O on C's site next to interstitial F in 4H-SiC (P63mc) (4H polytype, charge 0, spin 1/2, on the quasi-cubic site of C, about Cs symmetry, nucleus: C with 4 Si at 1.84 to 1.89 Å, 1.84 Å from the atom with the most spin, mean of 2 alike) was studied in r²SCAN on HSE06 geometries (remark: in a test radical the isotropic part was over 25% off the all-electron value), where its ¹³C isotropic hyperfine parameter a<sub>iso</sub> equals 26.6 MHz and its axial component b of the carbon-13 hyperfine tensor (A∥ = a + 2b) equals 0.93 MHz.
Within r²SCAN ΔSCF on HSE06 geometries, an O atom (bonded to 2 Hf at 1.92 to 1.93 Å with an angle of 139°; 2.3 Å from the defect's centre; 0.3 Å into the monoclinic HfO2 from the interface) at interstitial H (charge -1; 1.2 Å into the monoclinic HfO2 from the interface) in a stack of interface model of monoclinic HfO<sub>2</sub>(001) on a-SiO<sub>2</sub> (remark: atoms' shifts narrowly missed their lab check; one small model of the interface) is found to have a ΔBE (O 1s, same atom, with defect minus without) of -0.47 eV.
the anatase modification of TiO<sub>2</sub> (film orientation: (112), biaxial strain: 0%, SG: I41/amd) was studied in PBEsol (remark: not checked against measurements), where its elastic strain energy relative to the stress-free state equals 0.0 meV per formula unit and its mean biaxial stress (negative if compressive) equals 0.0 GPa.
Within RPBE, W on Al's site in Ru2Al3 (I4/mmm) (the 4e Al site) (remark: not checked against measurements) is found to have an E<sub>f</sub> − E<sub>f</sub>,min for W sites, Ru-rich limit bounded by zero native defect formation energy of 0.50 eV, an E<sub>f</sub> − E<sub>f</sub>,min for W sites, Al-rich limit bounded by zero native defect formation energy of 0.50 eV and a formation energy above that of the most favorable W site, for chemical potentials at the middle of their allowed range of 0.50 eV.